DFT results

[r2SCAN meta-GGA] low-density a-InGaZnO4 model with ρ = 4.75 g·cm⁻³, In atom (bonded to 5 O at 2.09 to 2.24 Å), defect-free, quenched sample 2 (remark: such values missed their lab check, which had only other elements; a learned potential made the glass): C_Q(¹¹⁵In) = 71 MHz, quadrupole asymmetry parameter η = 0.65
[r2SCAN with semicore states] amorphous 2:1:1 indium-gallium-zinc oxide, In atom (bonded to 5 O at 2.06 to 2.17 Å), defect-free, quenched sample 1 (remark: such values missed their lab check, which had only other elements; a learned potential made the glass): C_Q(¹¹⁵In) = -180 MHz
[HSE06 on r2SCAN geometries] amorphous indium gallium oxide with an atomic In:Ga ratio of 1:1, In atom (bonded to 5 O at 2.08 to 2.21 Å), defect-free, quenched sample 4 (remark: such values missed their lab check, which had only other elements; a learned potential made the glass): C_Q(¹¹⁵In) = 175 MHz
[r2SCAN meta-GGA] amorphous 3:1:1 indium-gallium-zinc oxide, In atom (bonded to 5 O and 1 H; to 6 O without the defect; 2.29 Å from the defect) at an O vacancy holding one H (charge +1; as H on metal; the missing O was bonded to 3 In and 1 Ga; nearest metals Ga at 2.0 Å, In at 2.3 Å, In at 2.4 Å, In at 2.5 Å and In at 2.9 Å) (remark: such values missed their lab check, which had only other elements; a learned potential made the glass): C_Q(¹¹⁵In) = -233 MHz, quadrupole asymmetry parameter η = 0.33